Crystal & Theory & Initial-state Se-S bond length for the ligand that is lost [angstrom] & Total Wiberg-Mayer bond order to the leaving ligand & Relaxed force constant of the cleaved bond, before cleavage [N/m] & q_Bader(leaving ligand) in the reactant [e] & Unrelaxed electronic dissociation energy [kJ mol⁻¹] \\
\hline
gas-phase reaction SeH(SH) → SeH + SH & PBE0-D3(BJ) & 2.190 & 1.03 & 236 & -0.12 & 260 \\